First-principles data

Q: What does r²SCAN give for Sc2TiGeC [P4/mmm] (remark: doubtful)?
A: The lowest q = 0 optical phonon frequency ν_opt (minus sign if imaginary) is 102.7 1/cm.

Q: What does GGA-PBEsol give for Zr₂Cd₃ [P4/nmm, #129] (on the lattice of Zr2Au3)?
A: The D(E) averaged from about 0.2 eV below to about 0.2 eV above EF is 1.052 states/eV per atom.